First-principles data

We ran HSE06 on r²SCAN geometries on an interstitial Al atom in fluorinated silicate glass (SiOF) containing 7% F (q = +3, E_F = E_g/2 above the VBM, average of the lowest-energy sites of all cells) (remark: not checked against measurements; the glass is a bond-switching model) and found that its solution energy referenced to the isolated Al atom is 0.20 eV. When Co on Al's site in TiAl3 (I4/mmm) (the lowest of the inequivalent sites, rich limits set by the pure elements or spontaneous vacancies, ignoring other compounds) is calculated with optB86b-vdW on r²SCAN geometries (remark: not checked against measurements), the defect formation energy of dissolved Co, Ti-rich chemical potentials, bulk Co reference is 0.34 eV and the defect formation energy of dissolved Co, Al-rich chemical potentials, bulk Co reference is 0.88 eV. We ran RPBE on r²SCAN geometries on Fe_Si in TiSi2 (Fddd, orthorhombic) (element-rich limits at μ_i = μ_i(pure element) or where a vacancy formation energy reaches zero, other compounds neglected) (remark: not checked against measurements) and found that its defect formation energy of dissolved Fe, Ti-rich chemical potentials, bulk Fe reference is 0.58 eV and its defect formation energy of dissolved Fe, Si-rich chemical potentials, bulk Fe reference is 1.36 eV. When an interstitial Mg atom in a-SiO2 with an OH:Si ratio of 1:6 (charge state q = 0, lowest-energy site per supercell, averaged over supercells) is calculated with HSE06 on r²SCAN geometries (remark: not checked against measurements; the glass is a bond-switching model), the solution energy referenced to the isolated Mg atom is -1.97 eV. When C trapped at a vacancy in Nb (Im-3m) (C next to 6 Nb, including the vacancy's formation, C taken from CH4 with release of H2) is calculated with RPBE on rescaled r²SCAN geometries (remark: not checked against measurements), the solution energy without ZPE correction is 2.83 eV and the E_sol incl. r2SCAN ZPE is 2.29 eV. We ran r2SCAN on Ni_i in Ta (Im-3m, cubic) (remark: not checked against measurements) and found that its dissolution energy of Ni, referenced to bulk Ni is 2.40 eV. When interstitial F in TaSi2 (P6222) (most stable site, F taken from HF with release of H2) is calculated with r²SCAN+rVV10 on rescaled r²SCAN geometries (remark: not checked against measurements), the solution energy without ZPE correction is 3.67 eV and the E_sol incl. r2SCAN ZPE is 3.63 eV. When La_Al in Al3Sc (Pm-3m, cubic) (element-rich limits at μ_i = μ_i(pure element) or where a vacancy formation energy reaches zero, other compounds neglected) is calculated with optB86b-vdW on r²SCAN geometries (remark: not checked against measurements), the defect formation energy of dissolved La, Al-rich chemical potentials, bulk La reference is 2.83 eV and the defect formation energy of dissolved La, Sc-rich chemical potentials, bulk La reference is 2.19 eV. We ran r2SCAN on Au_Al in NiAl (Pm-3m, cubic) (element-rich limits at μ_i = μ_i(pure element) or where a vacancy formation energy reaches zero, other compounds neglected) (remark: not checked against measurements) and found that its defect formation energy of dissolved Au, Ni-rich chemical potentials, bulk Au reference is 0.17 eV and its defect formation energy of dissolved Au, Al-rich chemical potentials, bulk Au reference is 1.23 eV. When Au_Hf in HfN (Fm-3m, cubic) is calculated with r2SCAN (remark: not checked against measurements), the solution energy of Au relative to bulk Au and bulk Hf is 5.85 eV. When H trapped at a vacancy of C in TiC (Fm-3m) (H next to 6 Ti, including the vacancy's formation, H taken from H2 gas, removed C referred to the pure element) is calculated with r²SCAN+rVV10 on rescaled r²SCAN geometries (remark: not checked against measurements), the solution energy without ZPE correction is -0.11 eV and the E_sol incl. r2SCAN ZPE is -0.10 eV. We ran r²SCAN+rVV10 on one H2O molecule in ZrO2 in non-crystalline form (at the minimum-energy site of one simulation cell, centre 2.12 Å from the closest atom of the guest-free glass, closest contact H···O = 1.31 Å) (remark: not checked against measurements; a learned potential made the glass; bonds of the glass change; for the intact gas, which may also react with the glass) and found that its gas insertion energy E_ins (w.r.t. the free gas, negative for binding) is -1.02 eV and its ZPE term in the dissolution energy is 0.08 eV. When an Al atom dissolved interstitially in amorphous Ni60Nb40 (starting positions at the largest voids, after relaxation, mean over sites) is calculated with RPBE on r²SCAN geometries (remark: not checked against measurements; a learned potential made the glass), the dissolution energy relative to bulk Al is -0.33 eV and the solution energy at the transition state of the lowest-barrier hop (bulk Al reference) is 1.16 eV. When one N2 molecule in borophosphosilicate glass with a 3:2:14 molar ratio of boron to phosphorus to silicon (model composition Si28B6P4O75) (at the minimum-energy site of one simulation cell, centre 3.06 Å from the closest atom of the guest-free glass, closest contact N···O = 3.03 Å) is calculated with r²SCAN+rVV10 (remark: not checked against measurements; the glass is a bond-switching model), the gas insertion energy E_ins (w.r.t. the free gas, negative for binding) is -0.27 eV and the ZPE term in the dissolution energy is 0.03 eV. We ran RPBE on r²SCAN geometries on Si_Cu in Cu (Fm-3m, cubic) (remark: not checked against measurements) and found that its dissolution energy of Si, referenced to bulk Si is -0.12 eV. When an extra Cu atom in amorphous Zr2Al2O7 (charge -1, Fermi level at mid-gap, mean over cells' lowest sites) is calculated with r²SCAN+rVV10 on r²SCAN geometries (remark: not checked against measurements; a learned potential made the glass; charge or spin leaves the guest in some cells; the glass settled further in some cells), the dissolution energy relative to bulk Cu is 3.43 eV and the solution energy referenced to the isolated Cu atom is -0.70 eV. When an interstitial Ni atom in amorphous hydrogenated silicon nitride, a-SiN:H, containing 20 at.% H (q = +3, E_F = E_g/2 above the VBM, average of the lowest-energy sites of all cells) is calculated with r²SCAN+rVV10 on r²SCAN geometries (remark: not checked against measurements; the glass is a bond-switching model; charge or spin leaves the guest in some cells; the guest binds to a flaw of the glass in some cells), the dissolution energy relative to bulk Ni is 5.68 eV and the solution energy referenced to the isolated Ni atom is 0.83 eV. We ran r²SCAN on r²SCAN+rVV10 geometries on one He atom in fluorinated silicate glass (SiOF) containing 7 at.% F (Si36F8O68 cell) (at the minimum-energy site of one simulation cell, centre 3.12 Å from the closest atom of the guest-free glass, closest contact He···O = 3.14 Å) (remark: not checked against measurements; the glass is a bond-switching model) and found that its gas insertion energy E_ins (w.r.t. the free gas, negative for binding) is -0.01 eV. When one Cl atom captured by the Al monovacancy in RuAl (Pm-3m, cubic) (Cl coordinated by 8 Ru and 6 Al, vacancy formation energy included, Cl from HCl releasing H2, removed Al referenced to elemental Al) is calculated with r2SCAN (remark: not checked against measurements), the solution energy without ZPE correction is 5.30 eV and the solution energy E_sol including zero-point energy is 5.29 eV. We ran RPBE on r²SCAN geometries on Al_Nb in Nb4N3 (I4/mmm, tetragonal) (most stable of the symmetry-inequivalent sites) (remark: not checked against measurements) and found that its solution energy of Al relative to bulk Al and bulk Nb is 0.83 eV. We ran PBEsol on r²SCAN geometries on an K atom dissolved interstitially in amorphous Zn2SiO4 (q = +1, E_F = E_g/2 above the VBM, average of the lowest-energy sites of all cells) (remark: not checked against measurements; a learned potential made the glass) and found that its dissolution energy relative to bulk K is -2.56 eV and its solution energy referenced to the isolated K atom is -3.48 eV. We ran PBEsol on r²SCAN geometries on an interstitial Mo solute atom in hydrogenated amorphous silicon carbonitride SiCN:H (39% H) (q = +3, E_F = E_g/2 above the VBM, average of the lowest-energy sites of all cells) (remark: not checked against measurements; the glass is a bond-switching model; the glass settled further in some cells; this method may prefer other sites) and found that its dissolution energy relative to bulk Mo is 7.59 eV and its solution energy referenced to the isolated Mo atom is 0.47 eV. We ran r2SCAN on an Ir atom dissolved interstitially in amorphous Ti37Al27C36 (starting positions at the largest voids, after relaxation, mean over sites) (remark: not checked against measurements; a learned potential made the glass) and found that its dissolution energy relative to bulk Ir is -1.55 eV. We ran PBE0-D3(BJ) on r²SCAN+rVV10 geometries on one H2 molecule in Al2O3 in non-crystalline form (at the minimum-energy site of one simulation cell, centre 2.56 Å from the closest atom of the guest-free glass, closest contact H···O = 2.28 Å) (remark: not checked against measurements; a learned potential made the glass) and found that its gas insertion energy E_ins (w.r.t. the free gas, negative for binding) is 0.03 eV.